Calculated properties

r²SCAN run on NiSrGe2 (space group No. 63) finished: highest mode slope = 4.5 cm-1/GPa, highest mode Gruneisen parameter = 1.42, least Gruneisen parameter of modes from 50 cm-1 = 0.9, bulk modulus = 76 GPa
r²SCAN run on Ta2Ti3C4 (space group No. 12) finished: highest mode slope = 3.0 cm-1/GPa, highest mode Gruneisen parameter = 0.97, least Gruneisen parameter of modes from 50 cm-1 = 0.3, bulk modulus = 232 GPa
r²SCAN run on SnZnSr (space group No. 194) finished: highest mode slope = 5.8 cm-1/GPa, highest mode Gruneisen parameter = 1.21, least Gruneisen parameter of modes from 50 cm-1 = -1.6, bulk modulus = 41 GPa
r²SCAN run on clerite (MnSb2S4) finished: highest mode slope = 0.2 cm-1/GPa, highest mode Gruneisen parameter = 0.02, least Gruneisen parameter of modes from 50 cm-1 = -0.29, bulk modulus = 27 GPa
r²SCAN run on ThMn2Ge2 (space group I4/mmm) finished: highest mode slope = 4.0 cm-1/GPa, highest mode Gruneisen parameter = 1.59, least Gruneisen parameter of modes from 50 cm-1 = 1.2, bulk modulus = 97 GPa
r²SCAN run on PdDy2BaO5 (space group No. 127) finished: highest mode slope = 5.8 cm-1/GPa, highest mode Gruneisen parameter = 1.22, least Gruneisen parameter of modes from 50 cm-1 = 0.75, bulk modulus = 150 GPa
r²SCAN run on cubic Laves phase Cr2Hf finished: highest mode slope = 7.0 cm-1/GPa, highest mode Gruneisen parameter = 1.31, least Gruneisen parameter of modes from 50 cm-1 = 1.31, bulk modulus = 62 GPa
r²SCAN run on MgZn3O4 (space group Cm) finished: highest mode slope = 5.2 cm-1/GPa, highest mode Gruneisen parameter = 1.34, least Gruneisen parameter of modes from 50 cm-1 = -1.1, bulk modulus = 143 GPa
r²SCAN run on Co2Y3Ge3 (space group No. 63) finished: highest mode slope = 3.5 cm-1/GPa, highest mode Gruneisen parameter = 1.30, least Gruneisen parameter of modes from 50 cm-1 = 1.1, bulk modulus = 97 GPa
r²SCAN run on InAuSr (space group No. 62) finished: highest mode slope = 4.7 cm-1/GPa, highest mode Gruneisen parameter = 1.80, least Gruneisen parameter of modes from 50 cm-1 = 1.4, bulk modulus = 55 GPa
r²SCAN run on zirconium germanate (space group No. 141) finished: highest mode slope = 5.9 cm-1/GPa, highest mode Gruneisen parameter = 1.36, least Gruneisen parameter of modes from 50 cm-1 = -9.2, bulk modulus = 210 GPa [experimental value: ZrGeO4 (I41/a): bulk modulus = 238 GPa]
r²SCAN run on AlInZn3O6 (space group No. 160) finished: highest mode slope = 4.4 cm-1/GPa, highest mode Gruneisen parameter = 1.09, least Gruneisen parameter of modes from 50 cm-1 = -2.2, bulk modulus = 171 GPa
r2SCAN+rVV10 run on ZnCd7Te8 (space group No. 216) finished: highest mode slope = 7.9 cm-1/GPa, highest mode Gruneisen parameter = 2.20, least Gruneisen parameter of modes from 50 cm-1 = 0.5, bulk modulus = 44 GPa
r²SCAN run on Si3C (space group No. 115) finished: highest mode slope = 4.9 cm-1/GPa, highest mode Gruneisen parameter = 1.03, bulk modulus = 132 GPa
r²SCAN run on beta-stannous fluoride finished: highest mode slope = -0.3 cm-1/GPa, highest mode Gruneisen parameter = -0.01, bulk modulus = 12 GPa [experimental value: SnF2 (monoclinic, C2/c): bulk modulus = 17.19 GPa (single crystal, 293 K, adiabatic, Hill average of single-crystal constants, ultrasonic pulse)]
r2SCAN+rVV10 run on FeTe (space group Cmme) finished: highest mode slope = 5.2 cm-1/GPa, highest mode Gruneisen parameter = 0.45, least Gruneisen parameter of modes from 50 cm-1 = 0.3, bulk modulus = 22 GPa